Calculated properties

NbB3 [C2/c], dilute As solute / r2SCAN / solution energy of As on the Nb site: 3.46 eV / enthalpy of solution of As substituting for Nb at the solubility limit: 4.93 eV / change in supercell volume on replacing one niobium atom with arsenic: 3.5 Å³